Simulation summary

When Y$_4$Te$_3$ (space group I$\bar{4}$3d, #220) is calculated with HSE06, the calculated E$_g$ is 0.00 eV.